InIrSe3 [R-3]
functional: r2SCAN
⟨q_Bader⟩(In): 1.10 e
⟨q_Bader⟩(Ir): 0.29 e
⟨q_Bader⟩(Se): -0.46 e

LaPd4Si12 [Im-3]
functional: r2SCAN
⟨q_Bader⟩(La): 1.60 e
⟨q_Bader⟩(Pd): -1.10 e
⟨q_Bader⟩(Si): 0.23 e

CuPtSb4 [P2_1/c]
functional: r2SCAN
⟨q_Bader⟩(Pt): -0.90 e
⟨q_Bader⟩(Cu): -0.11 e
⟨q_Bader⟩(Sb): 0.25 e

silver pyrosulfate [P-1]
functional: r2SCAN
⟨q_Bader⟩(Ag): 0.81 e
⟨q_Bader⟩(S): 3.95 e
⟨q_Bader⟩(O): -1.36 e

Co2Ni2Rh [C2/m]
functional: r2SCAN
⟨q_Bader⟩(Co): 0.23 e
⟨q_Bader⟩(Ni): -0.02 e
⟨q_Bader⟩(Rh): -0.44 e

CuAu-ordered Ga0.5Al0.5N [P-4m2]
functional: r2SCAN
⟨q_Bader⟩(Ga): 1.63 e
⟨q_Bader⟩(Al): 2.48 e
⟨q_Bader⟩(N): -2.05 e

Ag4Au4Cu [I4/mmm]
functional: r2SCAN
⟨q_Bader⟩(Cu): 0.27 e
⟨q_Bader⟩(Ag): 0.16 e
⟨q_Bader⟩(Au): -0.23 e

Mo5Ta4Zr [P4/mmm]
functional: r2SCAN
⟨q_Bader⟩(Zr): 1.05 e
⟨q_Bader⟩(Ta): 0.55 e
⟨q_Bader⟩(Mo): -0.65 e

CLa8N3 [C2/m]
functional: r2SCAN+rVV10
⟨q_Bader⟩(La): 0.95 e
⟨q_Bader⟩(C): -1.99 e
⟨q_Bader⟩(N): -1.82 e

Ag2Ga3La3 [Cmcm]
functional: r2SCAN
⟨q_Bader⟩(La): 1.39 e
⟨q_Bader⟩(Ag): -0.85 e
⟨q_Bader⟩(Ga): -0.82 e

Br2CeCl4K2 [C2/m]
functional: r2SCAN+rVV10
⟨q_Bader⟩(K): 0.88 e
⟨q_Bader⟩(Ce): 2.13 e
⟨q_Bader⟩(Br): -0.61 e
⟨q_Bader⟩(Cl): -0.67 e

As6O24SrZr4 [R-3]
functional: r2SCAN
⟨q_Bader⟩(Sr): 1.73 e
⟨q_Bader⟩(Zr): 2.79 e
⟨q_Bader⟩(As): 2.92 e
⟨q_Bader⟩(O): -1.27 e

Al2CuIr2ZnZr3 [Amm2]
functional: r2SCAN
⟨q_Bader⟩(Zr): 1.66 e
⟨q_Bader⟩(Ir): -2.66 e
⟨q_Bader⟩(Cu): -1.98 e
⟨q_Bader⟩(Zn): -0.21 e
⟨q_Bader⟩(Al): 1.26 e

CdGa4In5 [P4/mmm]
functional: r2SCAN
⟨q_Bader⟩(Cd): 0.00 e
⟨q_Bader⟩(In): 0.09 e
⟨q_Bader⟩(Ga): -0.11 e

Zr3Co2Ga4 [C2/m]
functional: r2SCAN
⟨q_Bader⟩(Zr): 1.47 e
⟨q_Bader⟩(Co): -0.62 e
⟨q_Bader⟩(Ga): -0.80 e

AuZn3Zr2 [Fmmm]
functional: r2SCAN
⟨q_Bader⟩(Zr): 1.43 e
⟨q_Bader⟩(Au): -1.52 e
⟨q_Bader⟩(Zn): -0.45 e